Simulation summary

We ran EAM (force field) on Fe2Co3Pt3Ni4 (space group #2) and found that its bulk modulus is 189 GPa. We ran GGA-PBEsol on Ti2CAs (space group #194) and found that its bulk modulus is 182 GPa. When MgTi2C (space group #194) is calculated with PET-OMAD-S (machine-learned potential), the bulk modulus is 90 GPa. We ran GGA-PBEsol on Y2PTe (space group #166) and found that its bulk modulus is 79 GPa. When NaSrGaF6 (space group #149) is calculated with GGA-PBEsol, the bulk modulus is 57 GPa. We ran PET-OMAD-S (machine-learned potential) on ordered Mg0.5Hg0.5Te0.25Se0.75 (space group #6) and found that its bulk modulus is 44 GPa. When CoNiAu2Sn8 (space group I4/mmm) is calculated with GGA-PBEsol, the bulk modulus is 88 GPa. When Si11Ge (space group C2) is calculated with Tersoff (force field), the bulk modulus is 49 GPa. When TaV7Cr2Mn2 (space group #107) is calculated with PET-OMat-S (machine-learned potential), the bulk modulus is 201 GPa. We ran PET-OMat-S (machine-learned potential) on RbKCdSn (space group #38) and found that its bulk modulus is 12 GPa. When SnSO (space group #74) is calculated with LDA, the bulk modulus is 61 GPa. We ran PET-MAD-S 1.6 (machine-learned potential) on ordered PbSnS0.5Te0.75Se0.75 (space group #10) and found that its bulk modulus is 45 GPa. We ran GGA-PBEsol on Ba2BiSb3 (space group #12) and found that its bulk modulus is 43 GPa. We ran GGA-PBEsol on Y6In3O2 (space group #139) and found that its bulk modulus is 72 GPa. We ran SevenNet-l3i5 (machine-learned potential) on Ba2AuO2Br (space group #166) and found that its bulk modulus is 39 GPa. We ran PET-OMat-S (machine-learned potential) on ordered Hf1.5Zr0.5Ni3 (space group #8) and found that its bulk modulus is 157 GPa. When Sc4NS (space group #12) is calculated with GGA-PBEsol, the bulk modulus is 83 GPa. When Zr2TaRh (space group #123) is calculated with PET-OMAD-S (machine-learned potential), the bulk modulus is 142 GPa. When PtTa2S6 (space group C2/m) is calculated with rVV10, the bulk modulus is 49 GPa. When NbMoHfTiO8 (space group P2) is calculated with PET-OMat-S (machine-learned potential), the bulk modulus is 166 GPa. We ran PET-MAD-S 1.6 (machine-learned potential) on PdAuCuSn4 (space group P2/m) and found that its bulk modulus is 81 GPa. When Mg6STe3Se2 (space group #12) is calculated with PET-OMat-S (machine-learned potential), the bulk modulus is 52 GPa. When Hf4CoZn (space group P4/mmm) is calculated with r²SCAN, the bulk modulus is 124 GPa. We ran PET-MAD-S 1.6 (machine-learned potential) on MgCd3SSe3 (space group Cm) and found that its bulk modulus is 51 GPa.